{"compound": "initially clean Cu(111) after adsorption of 4.6 N atoms per nm²", "system": "0.66 nm² cell", "method": "r2SCAN+rVV10", "remark": "a rebuilt layer, which a real surface needn't reach; this method missed its lab check on level shifts", "φ [eV]": 5.20, "work function change relative to the unmodified surface [eV]": 0.25}
{"compound": "Ir", "space_group": "Fm-3m", "system": "free-standing 0.77 nm thick (100) film, 4 atomic layers", "method": "RPBE on rescaled r2SCAN geometries", "remark": "this method missed its lab check on elements' work functions", "electron work function [eV]": 5.44}